DFT results

[HSE] BaSrNb2O6 [Fm-3m] (remark: doubtful: the cell and its end members may not have kept one structure): mixing energy relative to BaNbO3 and SrNbO3 in the Pm-3m structure = 3.578 meV/atom